DFT results

When Zr4Al2CO (space group P-3m1) (fixed Ti4Al2CO cell) is calculated with SCAN, the D(EF) is 0.471 states/eV per atom.

We ran GGA-PBEsol on BaSrW2O6 (space group P4/mmm) (fixed BaSrV2O6 cell) and found that its D(EF) is 0.274 states/eV per atom.

When Cd2BiBr (space group P-6m2) (on the lattice of Mn2BiBr) is calculated with GGA-PBE, the D(EF) is 0.417 states/eV per atom and the average vF is 5.786 10⁵ m/s.

We ran GGA-PBE on RbYCr2O6 (space group P4/mmm) (under uniaxial strain of -3.6% in the [100] direction) and found that its D(EF) is 0.498 states/eV per atom, its electron spin polarization in an energy window around EF is 100 %, its largest on-site spin moment is 1.610 μB, its strain energy Es is 9.690 meV per atom and its longitudinal stress in uniaxial tension (+) or compression (−) is -6.962 GPa.

We ran DFT-LDA on PdNi3Ge4 (space group Pm) (at 5 GPa) and found that its D(EF) is 0.260 states/eV per atom.

When In2SbBi (space group P4mm) (at 6 GPa) is calculated with revPBE, the D(EF) is 0.381 states/eV per atom.

When La2TiScO6 (space group R-3) is calculated with GGA-PBEsol, the D(EF) is 0.251 states/eV per atom, the electron spin polarization in an energy window around EF is 96.63 % and the largest on-site spin moment is 0.639 μB.

When ZnCd3O4 (space group Pm-3m) is calculated with GGA-PBEsol, the D(EF) is 0.068 states/eV per atom.

We ran GGA-PBEsol on WC-type tantalum(III) nitride and found that its D(EF) is 0.033 states/eV per atom.

When CoBN2 (space group P-6m2) (fixed FeBN2 cell) is calculated with rVV10, the D(EF) is 0.387 states/eV per atom and the average vF is 5.643 10⁵ m/s.

When SnSSe (space group P-3m1) (fixed MoSSe cell) is calculated with DFT-LDA, the D(EF) is 0.523 states/eV per atom.

We ran r²SCAN on Co2ZrSn2 (space group I4/mmm) and found that its D(EF) is 0.628 states/eV per atom.